Simulation summary

Calculations on Ag2ScSbSe4 (Cmme) with DFT (PBEsol) yield an E<sub>form</sub> of -0.6 eV per atom. Calculations on Au<sub>2</sub>FeGeSe<sub>4</sub> (Pmn2<sub>1</sub>, no. 31) with mBEEF (remark: not the ground state; doubtful: it includes the strain energy of another functional's geometry) yield an E<sub>form</sub> of -0.1 eV per atom. With vdW-DF3-opt2, we obtain for cesium lithium mercury fluoride (CsLiHgF<sub>6</sub>) (P-31c, no. 163) (remark: doubtful: it includes the strain energy of another functional's geometry) an E<sub>form</sub> of -1.9 eV per atom. With HSE06 hybrid DFT, we obtain for C<sub>13</sub>P<sub>2</sub> (R-3m, no. 166) (remark: doubtful: it includes the strain energy of another functional's geometry) an E<sub>form</sub> of 0.8 eV per atom. Calculations on Pt<sub>4</sub>Ag<sub>2</sub>Se<sub>3</sub>S<sub>3</sub> (P3m1, no. 156) with LAK (remark: doubtful: it includes the strain energy of another functional's geometry) yield an E<sub>form</sub> of -0.4 eV per atom. With MS1, we obtain for zirconium aluminum silicide (Zr<sub>5</sub>Al<sub>2</sub>Si<sub>3</sub>) (R-3m, no. 166) (remark: doubtful: it includes the strain energy of another functional's geometry) an E<sub>form</sub> of -0.4 eV per atom. With SOGGA11, we obtain for K<sub>4</sub>F<sub>3</sub>Br (Pmmm, no. 47) an E<sub>form</sub> of -2.2 eV per atom. With HSE06 hybrid DFT, we obtain for ScTa<sub>2</sub>In<sub>4</sub> intermetallic (I4/mmm, no. 139) an E<sub>form</sub> of -0.1 eV per atom. Calculations on Hf<sub>4</sub>SnSe<sub>5</sub>Te<sub>5</sub> (P3m1, no. 156) with r²SCAN+rVV10 yield an E<sub>form</sub> of -1.1 eV per atom. With DFT (PBEsol), we obtain for Au<sub>2</sub>Mg<sub>3</sub> intermetallic (R-3m, no. 166) an E<sub>form</sub> of -0.3 eV per atom. With HSE06 hybrid DFT, we obtain for scandium manganese arsenide (Sc<sub>6</sub>MnAs<sub>2</sub>) (P-62m, no. 189) (remark: doubtful: it includes the strain energy of another functional's geometry) an E<sub>form</sub> of -0.6 eV per atom. Calculations on Hf4ZrN4 (I4/m) with r2SCAN meta-GGA yield an E<sub>form</sub> of -1.7 eV per atom.